With DFT-PBEsol, we obtain for Pt a mean density of states in a window of roughly ±0.4 eV centred on EF of 1.492 states/eV per atom, an isotropically averaged Drude plasma energy of 8.879 eV and a direction-averaged ρλ of 3.452 10⁻¹⁶ Ω m². When it is measured, the plasma energy is 5.1 eV.

Calculations on Ge₂NbSi₆TaW₂ (space group Pc) (2/2 SL) with DFT-PBE yield a mean density of states in a window of roughly ±0.4 eV centred on EF of 0.254 states/eV per atom.

With DFT-PBEsol, we obtain for AgInNi₂ (space group P4/mmm) a mean density of states in a window of roughly ±0.4 eV centred on EF of 0.538 states/eV per atom.

Calculations on PtPdSi2 (space group P21/m) with DFT-PBE yield a mean density of states in a window of roughly ±0.4 eV centred on EF of 0.261 states/eV per atom.

With DFT-PBEsol, we obtain for Au₂KNa (space group P4/mmm) (remark: doubtful) a mean density of states in a window of roughly ±0.4 eV centred on EF of 0.162 states/eV per atom.

With revPBE, we obtain for MnFe2Co (space group P-6m2) (remark: doubtful) a mean density of states in a window of roughly ±0.4 eV centred on EF of 1.226 states/eV per atom, a spin polarisation in the vicinity of the Fermi level of -12.02 % and a largest local magnetic moment (spin contribution) of 1.546 μB.

Calculations on Al₂Sb₂ScV (space group F222) with DFT-PBE yield a mean density of states in a window of roughly ±0.4 eV centred on EF of 0.635 states/eV per atom.

With DFT (LDA), we obtain for LuAuGe (space group P63mc) a mean density of states in a window of roughly ±0.4 eV centred on EF of 0.159 states/eV per atom.

With DFT-PBEsol, we obtain for CoCrMnRh (space group P4/nmm) (1/1 SL) a mean density of states in a window of roughly ±0.4 eV centred on EF of 0.944 states/eV per atom, a spin polarisation in the vicinity of the Fermi level of 63.66 % and a largest local magnetic moment (spin contribution) of 3.241 μB.

Calculations on antiperovskite CCdNi₃ with DFT (LDA) (remark: doubtful) yield a mean density of states in a window of roughly ±0.4 eV centred on EF of 0.650 states/eV per atom.

Calculations on L10 CuNi (1/1 SL) with DFT (LDA) (remark: doubtful) yield a mean density of states in a window of roughly ±0.4 eV centred on EF of 1.062 states/eV per atom.

With DFT (LDA), we obtain for C₂LaNi (space group Amm2) a mean density of states in a window of roughly ±0.4 eV centred on EF of 0.445 states/eV per atom.

With WC, we obtain for Au a mean density of states in a window of roughly ±0.4 eV centred on EF of 0.284 states/eV per atom.

Calculations on Bi₂FeO₆Ru (space group R3) (1/1 SL) with DFT-r2SCAN (remark: doubtful: the average over energy may be far from the value at the Fermi level itself, and can even change the other way) yield a mean density of states in a window of roughly ±0.4 eV centred on EF of 0.489 states/eV per atom.

With PW91, we obtain for Be₈CdCu₂Mg (space group P4̄m2) (1/1 SL) (remark: doubtful) a mean density of states in a window of roughly ±0.4 eV centred on EF of 0.189 states/eV per atom.

Calculations on Ga4N2PAs (space group Pm) with rVV10 yield a mean density of states in a window of roughly ±0.4 eV centred on EF of 0.109 states/eV per atom.

With rSCAN, we obtain for AgBiLi₂ (space group F4̄3m) a mean density of states in a window of roughly ±0.4 eV centred on EF of 0.056 states/eV per atom.

Calculations on Ba2Ag2BiAs (space group P-6m2) (1 + 1 superlattice) with DFT-PBE yield a mean density of states in a window of roughly ±0.4 eV centred on EF of 0.108 states/eV per atom, an isotropic shear modulus μ (Hill approximation) of 22.67 GPa, a polycrystalline Young's modulus (Hill) of 56.68 GPa, a highest zone-center phonon frequency of the computed cell of 143.7 cm^-1, a ν (Hill average) of 0.250 and a longitudinal sound velocity vl (polycrystalline) of 3.192 km s⁻¹.

Calculations on rutile-type O₂W with DFT-PBE yield a mean density of states in a window of roughly ±0.4 eV centred on EF of 0.285 states/eV per atom.

With rSCAN, we obtain for CNNbTa (space group P3m1) (2/2 SL) a mean density of states in a window of roughly ±0.4 eV centred on EF of 0.470 states/eV per atom.

Calculations on ZrWSn2Se4S4 (space group C2/m) (1 + 1 superlattice) with DFT-PBEsol yield a mean density of states in a window of roughly ±0.4 eV centred on EF of 0.441 states/eV per atom.

With DFT-PBEsol, we obtain for Mo₄TaW (space group Cmmm) (1/1 SL) a mean density of states in a window of roughly ±0.4 eV centred on EF of 0.528 states/eV per atom.

Calculations on HfN₄Zr₃ (space group Cmmm) with BLYP yield a mean density of states in a window of roughly ±0.4 eV centred on EF of 0.329 states/eV per atom.

Calculations on A15 GaNb₃ with DFT-PBEsol yield a mean density of states in a window of roughly ±0.4 eV centred on EF of 1.313 states/eV per atom.